Computed values

| Compound | Space group | System | experiment | Method | Remark | Result |
|---|---|---|---|---|---|---|
| alpha-PbO2-type stannic oxide | - | molybdenum dopant on a tin site (Mo_Sn), substitution level 1/8 | - | BEEF-vdW | - | net spin magnetic moment per cell 1.926 μ_B; largest single-site spin moment (m_max) 1.529 μ_B |
| LaRu2B2 | - | (010) surface slab, thickness: approx. 9 Å | - | GGA-PBEsol | - | WF 4.05 eV |
| Zr3Nb2N5 | C2/m | neutral niobium-on-zirconium antisite defect (Nb_Zr) (site 1 of 2), 30-site supercell | - | rev-vdW-DF2 | - | DOS near EF (about ±0.4 eV) 0.321 states/eV per atom |
| Ca2HgI4 | R-3m | sheet, 2 layers | - | r²SCAN | - | electron affinity (EA) 2.77 eV |
| In2Si2O7 | C2/m | Ru substituting for In, 1 in 6 | - | GGA-PBEsol | - | net spin magnetic moment per cell 1 μ_B; largest single-site spin moment (m_max) 0.667 μ_B |
| Ta2Co | I4/mcm | - | - | r²SCAN+rVV10 | - | DOS near EF (about ±0.4 eV) 0.859 states/eV per atom |
| In7Te10 | R32 | molybdenum dopant on a tellurium site (Mo_Te) (site 3 of 5), substitution level 1/20 | - | r²SCAN | - | computed largest Eg near the Fermi energy 1.025 eV; computed HOMO-LUMO gap 1.025 eV |
| Fe3Co2Ni | P4mm | (110) facet, slab thickness = 3.5 Å | - | HISS | doubtful: it includes the strain energy of another functional's geometry | surface energy σ 1.50 J/m^2 |
| Au6In3Sb2 | P21/c | - | - | rev-vdW-DF2 | doubtful: it includes the strain energy of another functional's geometry | heat of formation -0.02 eV atom⁻¹ |
| MoSeTe | - | bismuth dopant on a tellurium site (Bi_Te) in a sheet, substitution level 1/12 | - | DFT-LDA | - | computed largest Eg near the Fermi energy 1.042 eV; computed HOMO-LUMO gap 0.000 eV |
| IrCo | I41/amd | (001) surface, 7.4 Å film | - | HSE | - | DOS near EF (about ±0.2 eV) 0.593 states/eV per atom; spin polarisation of the electronic states near the Fermi level 2.58 %; largest single-site spin moment (m_max) 2.168 μ_B |
| KTlI2 | C2/m | - | - | r²SCAN | - | V/N 44.4 A^3/atom |
| Pt5NiGe3 | Cm | neutral platinum-on-germanium antisite defect (Pt_Ge) (next to 1 Ni and 8 Pt), 27-site supercell | - | GGA-PBEsol | - | DOS near EF (about ±0.4 eV) 0.465 states/eV per atom |
| SrTaNO2 | I4cm | - | SrTaNO2 (I4/mcm): optical gap 2.1 eV (powder, diffuse reflectance onset) | HSE | - | computed largest Eg near the Fermi energy 2.815 eV; computed HOMO-LUMO gap 2.815 eV |
| LaPd5Ag2 | I4/mmm | - | - | r²SCAN | - | lattice parameter a 4.217 Å; lattice parameter c 15.58 Å; density 10.63 g/cm3; ⟨dNN⟩ 2.830 Å; minimum nearest-neighbour distance 2.795 Å |
| Pt2Au2Mg3Ag | R-3m | - | - | BEEF-vdW | doubtful: it includes the strain energy of another functional's geometry | alloy formation enthalpy from the R-3m parent compounds PtAuAg2 and PtAuMg2 -19.64 meV/atom |
| Ag3CuAl2 | P4mm | (110) facet, slab thickness = 6.4 Å | - | DFT-LDA | doubtful: it includes the strain energy of another functional's geometry | surface energy σ 1.26 J/m^2 |
| Ni2Cu | I41/amd | - | - | HSE | - | DOS near EF (about ±0.4 eV) 0.382 states/eV per atom; spin polarisation of the electronic states near the Fermi level -40.40 %; largest single-site spin moment (m_max) 0.825 μ_B |
| Ti5Te4 | I4/m | - | - | HSE | doubtful: it includes the strain energy of another functional's geometry | heat of formation -0.77 eV atom⁻¹ |
| barium cadmium pyrophosphate | P-1 | neutral phosphorus vacancy (V_P) (site 1 of 2), 44-site supercell | - | r²SCAN | - | net spin magnetic moment per cell 1 μ_B; largest single-site spin moment (m_max) 0.330 μ_B |
| CaYIr4 | F-43m | - | - | GGA-PBEsol | - | DOS near EF (about ±0.4 eV) 0.796 states/eV per atom |
| Mg2AuAg | Fm-3m | (110) facet, slab thickness = 6.9 Å | - | r²SCAN+D3(BJ)-ATM+SOC | - | surface energy σ 1.10 J/m^2 |
| KBa3Nb4O12 | P4/mmm | - | - | HSE | - | DOS near EF (about ±0.4 eV) 0.199 states/eV per atom |
| TiPt3S3Te3Se2 | Cm | - | - | rev-vdW-DF2 | - | DOS near EF (about ±0.4 eV) 0.278 states/eV per atom; alloy formation enthalpy from the Cm parent compounds TiPt3S3Se5 and TiPt3S3Te5 5.530 meV/atom |
| Fe2Co3Pt5 | P4/mmm | (110) surface, 5.7 Å film | - | r²SCAN | - | DOS near EF (about ±0.2 eV) 0.744 states/eV per atom; spin polarisation of the electronic states near the Fermi level -65.13 %; largest single-site spin moment (m_max) 3.465 μ_B |
| Sc8C3Se3O | R-3m | neutral scandium self-interstitial (Sc_i), 30-atom supercell, referenced to the pure elements | - | GGA-PBEsol | - | formation energy 2.36 eV |
| HfTaNb | P3m1 | (11-20) facet, slab thickness = 4.7 Å | - | r²SCAN+SOC | - | WF 4.40 eV |
| BaMn2Ge2 | I4/mmm | (100) facet, slab thickness = 4.0 Å | - | PET-OMat-S (machine-learned potential) | - | surface energy σ 0.95 J/m^2 |
| Bi4Sb2Se4Te5 | Cm | - | - | HSEsol | - | computed E_gap 0.55 eV |
| Au2In3Sn | P-4m2 | neutral indium vacancy (V_In) (site 1 of 3), 24-site supercell | - | HSE | - | DOS near EF (about ±0.4 eV) 0.299 states/eV per atom |
| Hf2ZrO | Pnna | (110) facet, slab thickness = 9.4 Å | - | MS1 | - | DOS near EF (about ±0.2 eV) 0.811 states/eV per atom |
| Co5GeSi4 | P4/m | - | - | HSE | - | computed E_gap 0.00 eV |